Computed values

With r2SCAN, we obtain for triclinic Zr<sub>8</sub>Zn<sub>3</sub>CdO<sub>2</sub> [P1, No. 1] an average Cd nearest-neighbor distance of 2.559 Å.